Computed values

## β-iron disilicide
r2SCAN meta-GGA results
calculated density: 5.08 g cm⁻³
signed distance to the hull of all other phases (positive above): -98 meV atom⁻¹
cohesive energy (E_coh): 4.95 eV/atom
experiment: density = 4.74 g/cm³

## vacancy-ordered double perovskite cesium chlorostannate
r2SCAN+rVV10 results
calculated density: 3.65 g cm⁻³
signed distance to the hull of all other phases (positive above): -95 meV atom⁻¹
cohesive energy (E_coh): 3.32 eV/atom